DFT results

orthorhombic TlCaYSe3 in Imm2 / DFT-HSE06 / theoretical band gap: 1.63 eV
trigonal MgIn2Te3 in P3m1 / r2SCAN+rVV10 / theoretical band gap: 0.56 eV